First-principles data

r2SCAN, for the best-conducting or the mean polarisation gives ThCo₂Si₂ (I4/mmm, tetragonal) (remark: above a zero of ε1 at 1.59 eV that is too damped to count) a lowest plasmon excitation energy (polarization-averaged or polarized along the best-conducting direction) of 16.64 eV.
r2SCAN+rVV10 gives NiAlSi₂ (P3m1, trigonal) an E_f of -0.38 eV atom⁻¹.
AMSET without the carriers' screening of phonons (r2SCAN's bands fitted to HSE06's, with spin-orbit coupling) predicts that antiperovskite Sr₃SbN (temperature: 300, bands: hse06, carriers: holes, doping: 19) has a fraction of hole scattering due to polar phonons in the pure crystal at 300 K of 99 %, a polar optical phonon scattering rate of holes in the pure crystal at 300 K of 69.4 per ps, a hole conductivity σp from AMSET (10¹⁹ holes/cm³, 300 K) of 92 S/cm and a p-type Seebeck coefficient S (10¹⁹ cm⁻³, 300 K, AMSET) of 177 μV K⁻¹.
r2SCAN meta-GGA predicts that Pt7Zn (Fm-3m) has an average volume per atom of 15.2 A^3/atom.
DFT (PBEsol) predicts that LiPdH (I4₁md, tetragonal) has a ρ of 6.33 g cm⁻³ and a density of states at the Fermi energy of 0.25 per eV per atom.
HSE06 hybrid DFT predicts that HfZrSe₂S₄ (Pm, monoclinic) has a calculated E_gap of 1.14 eV.
r2SCAN+rVV10 predicts that AgAu2I3 (C2221) has a magnetic moment per atom of 0.00 Bohr magnetons per atom.
r2SCAN meta-GGA predicts that Gd₂Re₂B₂C (C2/m, monoclinic) has an average volume per atom of 15.5 A^3/atom.